{"compound": "monoclinic Dy2MnPdO6", "space_group": "P21/c, monoclinic", "method": "r2SCANh", "density [g/cm³]": 8.52}
{"compound": "Ti4CN3", "space_group": "R-3m", "method": "r²SCAN", "density [g/cm³]": 5.29, "energy above competing phases [meV/atom]": 11, "cohesive energy [eV/atom]": 6.81, "states at Fermi level [per eV per atom]": 0.35}
{"compound": "monoclinic Bi4Sb3Te", "space_group": "Pm, monoclinic", "method": "r2SCAN+rVV10", "density [g/cm³]": 8.43, "energy above competing phases [meV/atom]": 56, "cohesive energy [eV/atom]": 2.62, "states at Fermi level [per eV per atom]": 0.54}
{"compound": "monoclinic GdMoO4F", "space_group": "P21/c, monoclinic", "method": "r2SCAN+U", "density [g/cm³]": 5.51, "energy above competing phases [meV/atom]": -4}
{"compound": "orthorhombic SrCaZn", "space_group": "Pnma, orthorhombic", "method": "r²SCAN", "density [g/cm³]": 3.13, "energy above competing phases [meV/atom]": 39, "cohesive energy [eV/atom]": 1.91, "states at Fermi level [per eV per atom]": 0.94}
{"compound": "tetragonal TiCo4Ga3", "space_group": "I4/mmm, tetragonal", "method": "r²SCAN", "density [g/cm³]": 8.53, "energy above competing phases [meV/atom]": 5, "cohesive energy [eV/atom]": 4.36, "states at Fermi level [per eV per atom]": 0.28}
{"compound": "ZrCuSiAs-type LaMnAsO", "method": "r²SCAN", "density [g/cm³]": 6.15, "energy above competing phases [meV/atom]": -174, "cohesive energy [eV/atom]": 5.42}
{"compound": "rhombohedral CaZr(BO3)2", "space_group": "R-3, rhombohedral", "method": "r²SCAN", "density [g/cm³]": 3.64, "energy above competing phases [meV/atom]": 9, "cohesive energy [eV/atom]": 6.89}
{"compound": "ScRuSn", "space_group": "I4/mmm", "method": "r²SCAN", "density [g/cm³]": 7.20, "energy above competing phases [meV/atom]": -69, "cohesive energy [eV/atom]": 5.19, "states at Fermi level [per eV per atom]": 0.27}
{"compound": "Al2O3", "space_group": "Pbcn", "experiment": "Al2O3 (phase not stated): density 3.99 g/cm³ (theoretical density), cohesive energy 3077 kJ/mol (atomization enthalpy at 298 K, from tabulated formation and atomization enthalpies, thermochemical cycle)", "method": "r2SCAN+rVV10", "density [g/cm³]": 4.09, "energy above competing phases [meV/atom]": 98, "cohesive energy [eV/atom]": 6.48}
{"compound": "orthorhombic KPtAg", "space_group": "Imma, orthorhombic", "method": "r²SCAN", "density [g/cm³]": 8.96, "energy above competing phases [meV/atom]": 6, "cohesive energy [eV/atom]": 3.30, "states at Fermi level [per eV per atom]": 0.20}
{"compound": "trigonal Rb3Y(BO3)2", "space_group": "P-3m1, trigonal", "method": "r2SCAN+rVV10", "density [g/cm³]": 4.08, "energy above competing phases [meV/atom]": -18, "cohesive energy [eV/atom]": 5.75}
{"compound": "Li3Ni7P4", "space_group": "C2/m", "method": "r²SCAN", "density [g/cm³]": 5.60, "energy above competing phases [meV/atom]": 26, "cohesive energy [eV/atom]": 4.22, "states at Fermi level [per eV per atom]": 0.42}
{"compound": "Pd2MnIn", "space_group": "Fm-3m", "method": "r²SCAN", "density [g/cm³]": 9.78, "energy above competing phases [meV/atom]": -5, "cohesive energy [eV/atom]": 4.02, "states at Fermi level [per eV per atom]": 0.41}
{"compound": "monoclinic Ag3ZnF6", "space_group": "P21/c, monoclinic", "method": "r²SCAN", "density [g/cm³]": 6.16, "energy above competing phases [meV/atom]": 15, "cohesive energy [eV/atom]": 3.15}
{"compound": "monoclinic Cu2ZnSiTe3S", "space_group": "Cm, monoclinic", "method": "r²SCAN", "density [g/cm³]": 5.46, "energy above competing phases [meV/atom]": 48, "cohesive energy [eV/atom]": 3.27}
{"compound": "monoclinic LiScGe2O6", "space_group": "P21/c, monoclinic", "method": "r²SCAN", "density [g/cm³]": 4.14, "energy above competing phases [meV/atom]": 1, "cohesive energy [eV/atom]": 5.48}
{"compound": "Ho3ScO6", "space_group": "R-3", "method": "r²SCAN", "density [g/cm³]": 7.63, "energy above competing phases [meV/atom]": -7}
{"compound": "orthorhombic LiZn2F5", "space_group": "Cmcm, orthorhombic", "method": "r²SCAN", "density [g/cm³]": 3.99, "energy above competing phases [meV/atom]": 39, "cohesive energy [eV/atom]": 3.81}
{"compound": "orthorhombic CrCo6Ga5", "space_group": "Cmmm, orthorhombic", "method": "r²SCAN", "density [g/cm³]": 8.96, "energy above competing phases [meV/atom]": 20, "cohesive energy [eV/atom]": 3.97, "states at Fermi level [per eV per atom]": 0.41}
{"compound": "orthorhombic Fe3Zn", "space_group": "Cmmm, orthorhombic", "method": "r²SCAN", "density [g/cm³]": 7.93, "energy above competing phases [meV/atom]": 10, "cohesive energy [eV/atom]": 3.87, "states at Fermi level [per eV per atom]": 0.36}
{"compound": "orthorhombic Nd2Zn2Ga3", "space_group": "Cmcm, orthorhombic", "method": "r²SCAN", "density [g/cm³]": 7.08, "energy above competing phases [meV/atom]": 6, "states at Fermi level [per eV per atom]": 0.45}
{"compound": "LaRuGe2", "space_group": "P21/m", "method": "r²SCAN", "density [g/cm³]": 7.69, "energy above competing phases [meV/atom]": 4, "states at Fermi level [per eV per atom]": 0.37}
{"compound": "hexagonal Sr3SbN", "space_group": "P63/mmc, hexagonal", "method": "r2SCAN+rVV10", "density [g/cm³]": 4.74, "energy above competing phases [meV/atom]": 8, "cohesive energy [eV/atom]": 3.85}
{"compound": "rhombohedral ScNbPd2Sn2", "space_group": "R3m, rhombohedral", "method": "r²SCAN", "density [g/cm³]": 7.90, "energy above competing phases [meV/atom]": 10, "cohesive energy [eV/atom]": 4.86}
{"compound": "G-phase Nb6Ni16Si7", "method": "r²SCAN", "density [g/cm³]": 8.08, "energy above competing phases [meV/atom]": -61, "cohesive energy [eV/atom]": 5.63, "states at Fermi level [per eV per atom]": 0.63}
{"compound": "TaBO4", "space_group": "I41/amd", "experiment": "density 7.86 g/cm³ (behierite)", "method": "r²SCAN", "density [g/cm³]": 8.00, "energy above competing phases [meV/atom]": -64, "cohesive energy [eV/atom]": 7.14}
{"compound": "Ni2In3", "space_group": "P-3m1", "method": "r²SCAN", "density [g/cm³]": 8.72, "energy above competing phases [meV/atom]": -20, "cohesive energy [eV/atom]": 3.52, "states at Fermi level [per eV per atom]": 0.31}
{"compound": "cubic Ba3Pt4In4", "space_group": "I-43m, cubic", "method": "r²SCAN", "density [g/cm³]": 9.08, "energy above competing phases [meV/atom]": 59, "cohesive energy [eV/atom]": 4.27, "states at Fermi level [per eV per atom]": 0.32}
{"compound": "monoclinic AgMg2InSe4", "space_group": "Cm, monoclinic", "method": "r2SCAN+rVV10", "density [g/cm³]": 4.56, "energy above competing phases [meV/atom]": 36, "cohesive energy [eV/atom]": 3.48}
{"compound": "orthorhombic SrLu2Se4", "space_group": "Pnma, orthorhombic", "experiment": "density 6.74 g/cm³ (CaFe2O4 type, X-ray density)", "method": "r2SCAN+rVV10", "density [g/cm³]": 6.76, "energy above competing phases [meV/atom]": -36, "cohesive energy [eV/atom]": 5.33}
{"compound": "monoclinic Ca3Zn2P4", "space_group": "C2/m, monoclinic", "method": "r²SCAN", "density [g/cm³]": 3.41, "energy above competing phases [meV/atom]": 27, "cohesive energy [eV/atom]": 3.55, "states at Fermi level [per eV per atom]": 0.06}